Calculated properties

With r2SCAN, we obtain for magnesium incorporated on the zirconium sublattice (Mg_Zr) in monoclinic ZrO2 (defect charge of -2) a separation between magnesium and its 4th closest neighboring oxygen atom of 2.20 Å, a bond-stretching force constant k between Mg and its 4th closest O atom of -0.4 eV/Å², a separation between magnesium and its 5th closest neighboring oxygen atom of 2.25 Å, a bond-stretching force constant k between Mg and its 5th closest O atom of -1.0 eV/Å², a separation between magnesium and its 6th closest neighboring oxygen atom of 2.26 Å and a bond-stretching force constant k between Mg and its 6th closest O atom of -0.8 eV/Å². Calculations on Mg on In's site in ZnInGaO4 (space group R3m) (ordered model, charge +1) with HSE06 yield a nearest-neighbor Mg–O distance (2 O atoms) of 2.01 Å, a force constant k of the Mg–O stretch (2 nearest O atoms) of 4.6 eV/Å², a distance from Mg to each of its 3rd to 4th closest O neighbors of 2.09 Å, a spring constant for stretching between magnesium and the 3rd to 4th closest oxygen atoms of 2.8 eV/Å², a separation between magnesium and its 5th closest neighboring oxygen atom of 2.19 Å and a bond-stretching force constant k between Mg and its 5th closest O atom of 0.2 eV/Å².